Calculated properties

According to r²SCAN shifted to the HSE06 gap, Ba1 Mg3 O14 P4 (No. 14) has an E<sub>onset</sub> (direct absorption, α = 1/μm) of 8.10 eV, a calculated absorption onset relative to the band gap of 0.81 eV, an E<sub>onset</sub> (direct absorption, α = 10/μm) of 9.00 eV, a direct absorption coefficient at 589 nm of 0.00 per μm and a η<sub>max</sub> of an ideal 0.5 μm thick solar cell (direct transitions only) of 0.0 %.